First-principles data

* Ru(tmm)(CO)2* → Ru(CO)2* + tmm* on the Ru(0001) surface, tmm: trimethylenemethane: harmonic transition-state theory on r²SCAN+rVV10//rev-vdW-DF2 (remark: the same calculation in rev-vdW-DF2 missed its lab check on barriers; the saddle has no imaginary mode on a rigid slab) log10 k_f(200 °C) in s⁻¹ 7.9, log10 k_f(300 °C) in s⁻¹ 8.7, log10 k_f(400 °C) in s⁻¹ 9.3, base-10 logarithm of the per-site reverse rate constant in s⁻¹ at 300 °C and unit coverages 4.5
* α-cristobalite SiO2(101) with 4.9 single silanols per nm², N atom (in C8H21HfN2O2; bonded to 2 C and Hf; one of 2 alike) of the adsorbed product of the step O-Hf(NEtMe)3* + glycol → O-Hf(NEtMe)2(OCH2CH2OH)* + HNEtMe (earlier: Hf(NEtMe)4 binds at O-H and loses NEtMe as HNEtMe), coverage 0.61 per nm²: PBEsol ΔSCF on r²SCAN+rVV10 geometries (remark: its lab check passed, but had no case like this; the product may have lower forms) BE(N 1s) relative to E_vac of the surface prior to adsorption (single-line experimental calibration) 403.19 eV
* InGaZnO4 (amorphous, low density, 5.53 g/cm³), Ga atom (bonded to 4 O; 3.50 Å from the defect) at interstitial H (charge -1; as a hydroxyl; nearest metals Zn at 2.3 Å, In at 2.5 Å, In at 2.6 Å, In at 3.0 Å and Ga at 3.5 Å): DFT (r2SCAN) (remark: such values missed their lab check; a learned potential made the glass; metals trap two of the electrons, and in HSE06 such forms are almost never as stable as charge +1; includes a lasting rearrangement of the glass) C_Q (e²qQ/h) of ⁷¹Ga -9.6 MHz, quadrupolar asymmetry parameter η_Q 0.50
* the reaction Mo(CH2CHCH2)Cp(CO)2(g) + 18 H2O(g) → Mo(s) + 10 CO2(g) + 23 H2(g): ωB97M(2) with measured sublimation enthalpies (remark: the same calculation in ωB97M-V missed its lab check) ΔH_298K for the reaction 5.95 eV
* m-HfO2, interstitial lithium atom (Li_i), charge 0, spin 1/2, about C1 symmetry, nucleus: Hf with 7 O at 2.03 to 2.25 Å, 3.65 Å from the atom with the most spin: PBEsol on HSE06 geometries (remark: this charge is never the stable one) spin-up minus spin-down electron count in the atom's Voronoi cell 0.011 electrons